Formula  Space group  Functional  Mean nearest-neighbour (NN) distance of molybdenum for a coordination number of 6 [Å]  Mean nearest-neighbour (NN) distance of tungsten for a coordination number of 6 [Å]
Hf2MoWS4Te4  Cm  rev-vdW-DF2  2.611  2.605